| Formula | Symmetry | Functional | Formation energy per atom [eV/atom] |
|---|---|---|---|
| Hf3ZrO8 | P4/mmm | MACE-MPA-0 (machine-learned potential) | -3.6 |